First-principles data

compound; space group; system; theory; remark; result
Li3UO4; P2/c; -; r²SCAN; doubtful: it includes the strain energy of another functional's geometry; energy relative to the I4/mmm order 60.52 meV/atom
Mn5Fe; Amm2; -; MEAM (force field); -; lowest optical phonon at the zone centre (negative if imaginary) 76.39 cm⁻¹
MgSnF6; Fm-3m; -; r²SCAN; -; volume 15.2 Å³ per atom
Ba3V2O7; I4/mmm; spins ferromagnetic; r²SCAN; -; "density of states within about 0.4 eV of the Fermi level 0.320 states/eV per atom; spin polarisation near the Fermi level 97.92 %; largest spin moment on one atom 1.040 μB"